Calculated properties

formula & space group & theory & remark & result \\
\hline
hexagonal AsF$_5$ & P6$_3$/mmc & r²SCAN+rVV10 & - & theoretical density 3.43 g/cm^3; energy relative to competing phases -328 meV/atom; cohesion energy 3.45 eV per atom \\
orthorhombic Cu$_2$TeS (110) surface & Pca2$_1$ & r²SCAN & perhaps lowered by a distortion & surface energy σ 0.32 J/m^2 \\
Mn5CuGa4 & P4/mmm & r²SCAN & - & maximum magnetic moment on an individual atom 3.73 μB; magnetisation μ$_{0M}$ 0.35 T; absolute value of the spin polarization at E$_F$ 12 %; ferromagnetic stabilization energy relative to the lowest competing magnetic order -56 meV per magnetic atom \\
orthorhombic Sm$_3$GaO$_6$ & Cmc2$_1$ & r²SCAN & - & theoretical density 7.19 g/cm^3; energy relative to competing phases -17 meV/atom \\